Simulation summary

4H-silicon carbide, O_C-V_Si pair, on the hexagonal site of C and the quasi-cubic site of Si, net spin 1 μB at charge -1 and 0 μB at charge -2
functional: HISS
remark: such values missed their lab check
photoluminescence linewidth at 0 K for recombination of a valence-band hole with the defect in charge state -2: 0.44 eV

monoclinic HfO2 in P21/c, La on Hf's site next to a vacancy of O, on the O site with 3 Hf neighbours at a mean 2.08 Å, net spin 0 μB at charge +1 and 1 μB at charge 0
functional: DD-r²SCAN
remark: the host also self-traps holes; such values missed their lab check
photoluminescence linewidth at 0 K for recombination of a valence-band hole with the defect in charge state 0: 0.52 eV

beta-Si3N4 in P63/m, Ta on Si's site, net spin 0 μB at charge -1 and 1 μB at charge -2
functional: HISS
remark: the spin is unsure; such values missed their lab check
photoluminescence linewidth at 0 K for recombination of a valence-band hole with the defect in charge state -2: 0.54 eV

zinc-blende SiGe, Rh_Si, an ordered alloy, net spin 0 μB at charge +1 and 1 μB at charge 0
functional: DD-r²SCAN
remark: the same atoms are lower as another defect; such values missed their lab check
full width at half maximum of the emission band at 0 K for electron capture at charge +1: 0.09 eV
photoluminescence linewidth at 0 K for recombination of a valence-band hole with the defect in charge state 0: 0.10 eV

diamond cubic Si in Fd-3m, Te on Si's site next to a vacancy of Si, net spin 1 μB at charge +1 and 2 μB at charge 0
functional: DD-r²SCAN
remark: the spin is unsure; such values missed their lab check
full width at half maximum of the emission band at 0 K for electron capture at charge +1: 0.12 eV

α-alumina in #167, Irᵢ, net spin 0 μB at charge +1 and 1 μB at charge 0
functional: HISS
remark: one charge is never the lowest (negative U); such values missed their lab check
full width at half maximum of the emission band at 0 K for electron capture at charge +1: 0.69 eV
photoluminescence linewidth at 0 K for recombination of a valence-band hole with the defect in charge state 0: 0.67 eV

wurtzite GaN in P63mc, K on Ga's site, net spin 2 μB at charge 0 and 1 μB at charge -1
functional: r²SCAN
remark: the spin is unsure; such values missed their lab check
full width at half maximum of the emission band at 0 K for electron capture at charge 0: 0.30 eV
photoluminescence linewidth at 0 K for recombination of a valence-band hole with the defect in charge state -1: 0.29 eV

monoclinic zirconia, Hg_Zr, net spin 0 μB at charge 0 and 1 μB at charge -1, in a metastable form at charge 0
functional: DD-r²SCAN
remark: a lower electronic state was found; one charge is never the lowest (negative U); such values missed their lab check
full width at half maximum of the emission band at 0 K for electron capture at charge 0: 0.54 eV